Simulation summary

splitting of adsorbed cyclo[CH(SiI2)CHCHCHCH] into surface-bound Cp and SiI2 fragments on the IrSi(011) slab terminated by silicon (cell edges b < a < c) / rev-vdW-DF2 / breaking Si-C bond distance at the TS: 2.21 Å / modulus of the imaginary harmonic frequency of the transition structure on a rigid slab: 151 cm-1 / net charge on the adsorbate at the saddle point (Bader partitioning): -0.60 e / zero-point energy correction to the forward activation energy: -0.06 eV
the reaction cyclo[CH(SiCl)CHCHCHCH]* → (Cp)* + SiCl* on Co/Si-terminated CoSi(100) / rev-vdW-DF2 / breaking Si-C bond distance at the TS: 2.49 Å / modulus of the imaginary harmonic frequency of the transition structure on a rigid slab: 185 cm-1 / net charge on the adsorbate at the saddle point (Bader partitioning): -0.36 e / zero-point energy correction to the forward activation energy: -0.04 eV
splitting of adsorbed cyclo[CH(SiI2)CHCHCHCH] into adsorbed Cp and adsorbed SiI2 on the Si-terminated (111) facet of NiSi2 / rev-vdW-DF2 (remark: a reactant or product has no intact minimum) / breaking Si-C bond distance at the TS: 2.38 Å / modulus of the imaginary harmonic frequency of the transition structure on a rigid slab: 223 cm-1 / net charge on the adsorbate at the saddle point (Bader partitioning): -1.53 e / zero-point energy correction to the forward activation energy: -0.07 eV
the reaction cyclo[CH(SiI3)CHCHCHCH]* → (Cp)* + SiI3* on Si-terminated TiSi(210) (axes b < c < a) / rev-vdW-DF2 (remark: close to its periodic image, so may depend on the cell's size) / breaking Si-C bond distance at the TS: 2.39 Å / modulus of the imaginary harmonic frequency of the transition structure on a rigid slab: 115 cm-1 / net charge on the adsorbate at the saddle point (Bader partitioning): -1.16 e / zero-point energy correction to the forward activation energy: -0.06 eV
reaction vtms* → Si(CH3)2(CHCH2)* + CH3* on Cu(111), vtms: vinyltrimethylsilane, SiC5H12 / rev-vdW-DF2 / breaking Si-C bond distance at the TS: 2.25 Å / modulus of the imaginary harmonic frequency of the transition structure on a rigid slab: 177 cm-1 / net charge on the adsorbate at the saddle point (Bader partitioning): -0.15 e / zero-point energy correction to the forward activation energy: -0.03 eV
reaction Si(CH3)3(N(C(CH3)(NCH3))(CH3))* → Si(CH3)2(N(C(CH3)(NCH3))(CH3))* + CH3* on Ir(111) / rev-vdW-DF2 / breaking Si-C bond distance at the TS: 2.07 Å / modulus of the imaginary harmonic frequency of the transition structure on a rigid slab: 194 cm-1 / net charge on the adsorbate at the saddle point (Bader partitioning): -0.07 e / zero-point energy correction to the forward activation energy: -0.06 eV
the reaction cyclo[CH(SiCl2)CHCHCHCH]* → (Cp)* + SiCl2* on Si-terminated ZrSi2(021) (axes c < a < b) / rev-vdW-DF2 / breaking Si-C bond distance at the TS: 2.33 Å / modulus of the imaginary harmonic frequency of the transition structure on a rigid slab: 71 cm-1 / net charge on the adsorbate at the saddle point (Bader partitioning): -0.81 e / zero-point energy correction to the forward activation energy: -0.01 eV
splitting of adsorbed cyclo[CH(SiI3)CHCHCHCH] into adsorbed Cp and adsorbed SiI3 on the Si-terminated (10-12) facet of TaSi2 / rev-vdW-DF2 / breaking Si-C bond distance at the TS: 2.33 Å / modulus of the imaginary harmonic frequency of the transition structure on a rigid slab: 132 cm-1 / net charge on the adsorbate at the saddle point (Bader partitioning): -0.90 e / zero-point energy correction to the forward activation energy: -0.05 eV
splitting of cyclo[CH(SiI)CHCHCHCH]* into cyclopentadienyl* and SiI* on CsCl-type RuSi(110) with mixed Ru/Si termination / rev-vdW-DF2 / breaking Si-C bond distance at the TS: 2.55 Å / modulus of the imaginary harmonic frequency of the transition structure on a rigid slab: 64 cm-1 / net charge on the adsorbate at the saddle point (Bader partitioning): -0.28 e / zero-point energy correction to the forward activation energy: -0.02 eV
the reaction cyclo[CH(SiH3)CHCHCHCH]* → (Cp)* + SiH3* on Si-terminated C49-TiSi2(021) (axes a < c < b) / rev-vdW-DF2 (remark: the barrier may be too low, as DFT didn't follow the whole path) / breaking Si-C bond distance at the TS: 2.77 Å / modulus of the imaginary harmonic frequency of the transition structure on a rigid slab: 222 cm-1 / net charge on the adsorbate at the saddle point (Bader partitioning): -2.17 e / zero-point energy correction to the forward activation energy: -0.08 eV